r2SCAN with HSE06 band edges gives Ni on the Zr site (Ni$_{Zr}$) in ferroelectric orthorhombic ZrO$_2$ (remark: less sure for a partly filled d or f shell; a charge may not be stable; the host's gap may be too narrow; this method missed its lab check) a trap level E$_t$ − E$_v$ (2+/+) of 1.07 eV, a trap depth E$_c$ − E$_t$ (2+/+) of 4.43 eV, a trap level E$_t$ − E$_v$ (+/0) of 1.07 eV and a trap depth E$_c$ − E$_t$ (+/0) of 4.43 eV.